{"compound": "CsLiTeO4", "space_group": "F-43m", "method": "r²SCAN+D4", "calculated electronic band gap [eV]": 3.68}
{"compound": "Rb2BiSbO4", "space_group": "C2", "system": "+3% uniaxial strain along [100], other dimensions held", "method": "HSE06", "calculated electronic band gap [eV]": 3.01}
{"compound": "rhombohedral ordered Ba₀.₅Ca₀.₅TiO₃", "space_group": "R3", "method": "GW (G0W0@r²SCAN)", "calculated electronic band gap [eV]": 5.35}
{"compound": "La6As3P", "space_group": "Cm", "system": "+1.5% uniaxial strain along [100], other dimensions held", "method": "PBEsol", "calculated electronic band gap [eV]": 0.00}